Crystal  Symmetry  System  experiment  Functional  Remark  Result
Pb2SSeSn2Te2  Cm  -  -  EV93  -  effective mass of electrons 0.18 mₑ
Al3CoRu2  P4/mmm  -  -  HISS  -  minimum optical phonon frequency ω_min at the Γ point (imaginary modes negative) 135.0 cm^-1
AgHg2ScSe4  I-42m  on the lattice of AgHg2AlSe4  -  DFT-LDA  -  minimum optical phonon frequency ω_min at the Γ point (imaginary modes negative) -27.93 cm^-1
AlB3N4  P-43m  at 4 GPa  -  DFT (PBEsol)  -  average volume per atom 6.9 Å³/atom
B2Fe2In  Cmmm  on the lattice of Fe2AlB2  -  HSE06 hybrid DFT  without LO-TO splitting  highest optical phonon frequency at Γ 1003 cm^-1
MgPb3S4  C2/m  -  -  HSE06 hybrid DFT  -  average volume per atom 24.5 Å³/atom
Hg2MgPbS4  I-42m  -  -  PET-OMAD-S (machine-learned potential)  -  bulk modulus B 52 GPa
CsF6RbSe  P3m1  -  -  r2SCAN meta-GGA  -  E_f -2.40 eV per atom
GeLaNi  P4/nmm  -  -  HSE06 hybrid DFT  -  average volume per atom 21.0 Å³/atom
Zr3VN4  Pmm2  on the lattice of Zr3TiN4  -  r2SCAN meta-GGA  -  total EPC strength λ 0.899; electron MFP at 300 K 1.968 nm
scandium monosilicide  Pnma  -  -  r2SCAN meta-GGA  -  bulk modulus B 107 GPa
diarsenic triselenide  C2/m  -1% uniaxial strain along [010]  unstrained As2Se3 (phase not stated): optical gap 1.78 eV (single crystal, 298 K, photon energy where absorption coefficient is 100 cm-1)  HSE06+D3(BJ)  -  calculated bandgap 0.96 eV
Co2P2Zr  P-3m1  +2% uniaxial strain along [11-20]  -  r2SCAN meta-GGA  without LO-TO splitting  highest optical phonon frequency at Γ 401 cm^-1
As3SSc2Y2  Cmmm  -  -  DFT (PBEsol)  -  mean density of states in a window of roughly ±0.4 eV centred on E_F 0.261 states/eV per atom; G_H 59.13 GPa; isotropic Young's modulus in the Voigt–Reuss–Hill (VRH) scheme 145.0 GPa; ω_max(Γ) of the simulation cell 312.9 cm^-1; enthalpy of mixing ΔH_mix from the Cmmm end members Sc4As3S and Y4As3S 53.99 meV/atom; polycrystalline Poisson's ratio ν (Hill average) 0.226
CGe6Sn  R3m  -  -  DFT (PBEsol)  -  mean density of states in a window of roughly ±0.2 eV centred on E_F 0.063 states/eV per atom
MgMn4Sn  F-43m  -  -  DFT (PBEsol)  -  average volume per atom 13.0 Å³/atom
RuSiY  P4/nmm  -  -  BEEF-vdW  -  average volume per atom 19.3 Å³/atom
As4Mg5Sr  P-3m1  -  -  DFT (PBEsol)  -  elastic Debye temperature θ_D 330.4 K
W3Ru  Pm-3m  -  -  HSE06 hybrid DFT  -  calculated bandgap 0.00 eV
Br6Ca2InNa  R3  -  -  HSE06 hybrid DFT  -  E_f -1.85 eV per atom
BaClNSr  R3m  -  -  TASK  -  calculated smallest direct gap 2.657 eV
delafossite copper aluminum dioxide  R-3m  +0.8% uniaxial strain along [11-20]  -  r2SCAN+D4  -  E_strained − E_unstrained 0.570 meV/atom; uniaxial stress σ (positive in tension) 2.311 GPa
FeLuNO  P4/mmm  -  -  DFT (PBEsol)  -  net magnetic moment μ 0.95 μ_B/atom
CuGeLaY  Amm2  -  -  r2SCAN meta-GGA  -  mean density of states in a window of roughly ±0.2 eV centred on E_F 0.863 states/eV per atom; average Fermi velocity 2.520 10⁵ m/s; direction-averaged ω_p 2.745 eV; bulk resistivity × MFP, directional mean 18.27 10⁻¹⁶ Ω m²
CrIr3  P2/m  -  -  r2SCAN+rVV10  not the ground state  calculated bandgap 0.00 eV
Ca2PdZn2  Immm  -  -  r2SCAN meta-GGA  without LO-TO splitting  highest optical phonon frequency at Γ 230 cm^-1
MnSn2  P4/mmm  -  -  v2-sregTM  not the ground state  net magnetic moment μ 1.21 μ_B/atom
ordered LaAl0.75Ga0.25  Cm  -  -  DFT (PBEsol)  -  average volume per atom 27.7 Å³/atom
L12 Au3Cu  -  -4.5% uniaxial strain along [111], other dimensions held  -  HSE06 hybrid DFT  without LO-TO splitting  highest optical phonon frequency at Γ 181 cm^-1
Mg3Hf4Zr2  P-1  at 4 GPa  -  AM05  -  mean density of states in a window of roughly ±0.2 eV centred on E_F 0.600 states/eV per atom
Al5N2AsSb2  Cm  -  -  HSE06 hybrid DFT  -  average volume per atom 18.5 Å³/atom
AgGePSe  R3m  -  -  PET-OMat-S (machine-learned potential)  -  minimum optical phonon frequency ω_min at the Γ point (imaginary modes negative) 41.05 cm^-1